crystal	symmetry	case	method	remark	result
B6N3AsP2	Cm	-	GFN1-xTB (tight binding)	doubtful: the cell and its end members may not have kept one structure	energy of mixing from B2NP and B2NAs in the Cm structure -0.274 meV/atom
orthorhombic VNbO4	Imm2, No. 44	(100) slab, 4.0 Å film	GGA-PBEsol	-	ionization energy 4.14 eV
trirutile MgTa2O6	-	neutral Mg vacancy, 36-atom cell	GGA-PBEsol	doubtful: the moment doesn't fit the electron count, so bands are partly filled on this k-mesh	net spin moment of the cell 0.628 μB; largest spin moment on one atom 0.035 μB
tetragonal YTiSi	P4/nmm, No. 129	(100) slab, 4.0 Å film	r²SCAN	-	density of states within about 0.2 eV of the Fermi level 0.565 states/eV per atom; spin polarisation near the Fermi level 3.08 %; largest spin moment on one atom 0.926 μB